| Crystal | Space group | Functional | Formation energy [eV per atom] |
|---|---|---|---|
| YSc₂InN₄ | Cmmm | DFT (PBEsol) | -1.42 |
| KNa₂Cu₃P₂ | R3̄m | r²SCAN+rVV10 | -0.42 |
| AgPt₂Zn | I4̄m2 | MS2 | -0.15 |
| Ca₆SiGeO₂ | Fm3̄m | DFT-LDA | -1.75 |